Task: estimate the r2SCAN result for a neutral Se vacancy in VSe (space group P63/mmc) (Se-rich).
Answer: unrelaxed formation energy 4.46 eV and change of net moment 0.0 μB